DFT results

compound & space group & theory & result \\
\hline
MgMn$_{3}$O$_{7}$ & R$\bar{3}$ & r2SCAN+U & valence band effective density of states N$_{v}$ at room temperature 3.7e+20 cm^-3; energy separation to the next valence band of the same spin 0.03 eV; magnitude of the VBM offset between spin channels 0.27 eV \\
CrRh$_{4}$Zn$_{3}$ & P4/mmm & r²SCAN & D(E$_{F}$) 0.38 per eV per atom \\
CaInTe$_{2}$ & P4/mmm & r2SCAN+rVV10 & (ρλ)_max (worst transport axis) 28.9 ×10⁻¹⁶ Ω m² \\
Ta$_{6}$Nb$_{5}$Pt & Immm & r²SCAN & spectral width of the hyperbolic regime 0.00 eV; mean interband ε″ (800–2500 nm) 48 \\